Calculated properties

The V_{S}⁰ defect (site 2 of 3) in ordered CdS₀.₈₇₅Se₀.₁₂₅ [Cmmm, No. 65] (relative to the pure elements, supercell of 32 atoms) was studied in DFT-r2SCAN, where its E_f equals 2.85 eV. Within DFT (LDA), the V_{Si}⁰ defect (site 3 of 3) in open-framework Si (Si24) (relative to the pure elements, supercell of 36 atoms) (remark: doubtful: it includes the strain energy of another functional's geometry) is found to have an E_f of 3.81 eV. The As_{Cd}⁰ defect in CdAs₂ [I4₁22, No. 98] (24-atom supercell, Cd-rich conditions) was studied in DFT-PBE (remark: doubtful: it includes the strain energy of another functional's geometry), where its E_f equals 1.76 eV. Within MACE-MPA-0 (machine-learned potential), the Hf_{Sn}⁰ defect in HfSnO₄ [Cmmm, No. 65] (relative to the pure elements, supercell of 24 atoms) is found to have an E_f of -5.58 eV. Within DFT-PBE, a neutral F interstitial in zinc-blende SiGe [F-43m] (32-atom cell, Si-rich) (remark: doubtful: it includes the strain energy of another functional's geometry) is found to have an E_f of -1.11 eV. Within SevenNet-l3i5 (machine-learned potential), the V_{Al}⁰ defect in Ti₆AlSiC₄ [P6̄m2, No. 187] (relative to the pure elements, supercell of 48 atoms) is found to have an E_f of 2.48 eV. Within MACE-MPA-0 (machine-learned potential), a neutral Al-on-As antisite (next to 1 Al and 3 In) in InAlAs2 [Ima2] (32-atom cell, from the pure elements) is found to have an E_f of 1.93 eV. Within SCAN, the V_{Tl}⁰ defect (next to 3 Br and 3 I) in Tl₃Br₂I [P6̄m2, No. 187] (relative to the pure elements, supercell of 24 atoms) (remark: doubtful: it includes the strain energy of another functional's geometry) is found to have an E_f of 1.81 eV. The V_{S}⁰ defect in Na₃TaS₄ [P4̄3m, No. 215] (relative to the pure elements, supercell of 32 atoms) was studied in PET-OMat-S (machine-learned potential), where its E_f equals 3.89 eV. Within DFT-PBEsol, the V_{Sb}⁰ defect (next to 3 S and 3 Te) in a sheet of SnSb₂S₂Te₂ (biaxial strain ε_∥ = -0.5%, cell size 28 atoms, pure-element references) is found to have an E_f of 1.02 eV. Within DFT-PBE, the V_{N}⁰ defect (site 1 of 4) in GeSi₂N₄ [Cc, No. 9] (relative to the pure elements, supercell of 28 atoms) is found to have an E_f of 3.91 eV. A neutral O vacancy (3-fold site) in ZrO2 [Pca21] (24-atom cell, O-rich) was studied in DFT (LDA) (remark: doubtful: it includes the strain energy of another functional's geometry), where its E_f equals 6.73 eV. Within PW91, a neutral S-on-Bi antisite in Bi2O2S [I4/mmm] (25-atom cell, from the pure elements) (remark: doubtful: it includes the strain energy of another functional's geometry) is found to have an E_f of 3.11 eV. Within PBE+D3(BJ), the Te_{Ti}⁰ defect in WTiS₂Te₂ [P6̄m2, No. 187] (relative to the pure elements, supercell of 24 atoms) is found to have an E_f of 2.53 eV. The V_{Ga}⁰ defect (site 2 of 2) in gamma-GaSe (28-atom supercell at -1.5% equibiaxial strain parallel to (0001), Se-rich growth conditions) was studied in DFT (LDA) (remark: doubtful: it includes the strain energy of another functional's geometry), where its E_f equals 1.35 eV. The V_{Pt}⁰ defect in fluorite-type PtAl₂ (48-atom supercell, Al-rich conditions) was studied in PET-OMAD-S (machine-learned potential), where its E_f equals 0.98 eV. The V_{I}⁰ defect in LiPbOI [C2/m, No. 12] (relative to the pure elements, supercell of 24 atoms) was studied in PET-OMat-S (machine-learned potential), where its E_f equals 2.51 eV. Within DFT-PBEsol, the Liᵢ⁰ defect in B₄AlNSb₄ [Cm, No. 8] (relative to the pure elements, supercell of 30 atoms) is found to have an E_f of 0.12 eV. Within DFT-PBEsol, a neutral Ge vacancy in NbGe2 [P3212] (27-atom cell, Ge-rich) is found to have an E_f of 1.94 eV. Within PET-OMat-S (machine-learned potential), a neutral Si vacancy in Zr3W2Si3 [P63/mcm] (32-atom cell, from the pure elements) is found to have an E_f of 2.87 eV. The V_{C}⁰ defect in Mg₃CTe [Pm3̄m, No. 221] (relative to the pure elements, supercell of 35 atoms) was studied in PET-OMAD-S (machine-learned potential), where its E_f equals 0.65 eV. A neutral P vacancy (site 5 of 6) in InAl5P6 [P3m1] (48-atom cell, from the pure elements) was studied in MACE-MPA-0 (machine-learned potential), where its E_f equals 3.60 eV. Within DFT-PBEsol, the V_{P}⁰ defect in ordered Al₀.₂₅In₀.₇₅P [P4̄3m, No. 215] (relative to the pure elements, supercell of 32 atoms) is found to have an E_f of 2.94 eV. Within MACE-MPA-0 (machine-learned potential), a neutral Si-on-Ge antisite (site 1 of 2) in Ge3SiO8 [Cmmm] (24-atom cell, from the pure elements) is found to have an E_f of -2.85 eV. A neutral Nb-on-Ta antisite in TaNbRu6 [P4/mmm] (32-atom cell, from the pure elements) was studied in vdW-DF-cx (remark: doubtful: it includes the strain energy of another functional's geometry), where its E_f equals 0.22 eV. A neutral Al interstitial in BaCaAl4 [Pmmm] (24-atom cell, from the pure elements) was studied in PET-MAD-S 1.6 (machine-learned potential), where its E_f equals 0.60 eV. A neutral Sn vacancy in Hf2CSn MAX phase [P63/mmc] (32-atom cell, from the pure elements) was studied in DFT-r2SCAN, where its E_f equals 2.25 eV. Within DFT-PBE, the Mgᵢ⁰ defect in MgTa₂O₆ [Pmn2₁, No. 31] (relative to the pure elements, supercell of 36 atoms) (remark: doubtful: it includes the strain energy of another functional's geometry) is found to have an E_f of -0.68 eV. The V_{Al}⁰ defect in Ru₃Al [Fm3̄m, No. 225] (32-atom supercell, Al-rich conditions) was studied in PET-OMat-S (machine-learned potential), where its E_f equals 2.96 eV. Within PET-MAD-S 1.6 (machine-learned potential), the Va_{Mo}⁰ defect in V₂MoRu [Fm3̄m, No. 225] (relative to the pure elements, supercell of 32 atoms) is found to have an E_f of 2.04 eV. The V_{N}⁰ defect in Mg₂AlN₂I [I4̄m2, No. 119] (relative to the pure elements, supercell of 30 atoms) was studied in DFT-r2SCAN, where its E_f equals 3.97 eV. The V_{Fe}⁰ defect (9-fold site) in tetragonal Fe₂As [P4/nmm, No. 129] (24-atom supercell, As-rich conditions) was studied in MACE-MPA-0 (machine-learned potential), where its E_f equals -0.21 eV.